Simulation summary

Q: What does DFT (r2SCAN) give for RuAl (ruthenium monoaluminide) (space group #221) (in biaxial tension in (111), equal strains in the plane, free along its normal) (remark: run without spin, though a magnetic state lies lower at the highest stress; past the first instability in r2SCAN)?
A: The length of the most stretched Ru–Al bond at 10% biaxial strain is 2.802 Å, the length of the most stretched Ru–Al bond at 12% biaxial strain is 2.847 Å, the length of the most stretched Ru–Al bond at 14% biaxial strain is 2.892 Å, the length of the most stretched Ru–Al bond at 16% biaxial strain is 2.938 Å, the length of the most stretched Ru–Al bond at 18% biaxial strain is 2.984 Å and the length of the most stretched Ru–Al bond at 20% biaxial strain is 3.030 Å.